Simulation summary

- lithium metaniobate (LiNbO3) (No. 12), cobalt-on-lithium substitution, 1 in 6: DFT-PBE calculated maximum bandgap in the neighbourhood of the Fermi energy 1.102 eV, calculated HOMO-LUMO energy gap ΔE_HL 0.359 eV [experimental value: undoped LiNbO3 (R3c): optical gap 3.7 eV (298 K)]
- ordered Zr0.75Ti0.25O2 (No. 121): DFT-PBEsol calculated band gap 3.36 eV
- ordered Hf0.5Zr0.5O2(001) slab (No. 14), 5.4 Å film: revTPSS conduction band minimum below the vacuum level 2.89 eV
- magnesium difluoride (MgF2) (No. 205), (001) facet, 4.9 Å film: DFT-PBEsol ionisation energy 8.33 eV